Computed values

Compound & System & Functional & B displacement from the ideal lattice site [Å] \\
\hline
wurtzite InN & B-on-In substitution (B_In), charge +1, 1 unpaired electron, B relaxed off the site & DFT-r2SCAN & 0.62 \\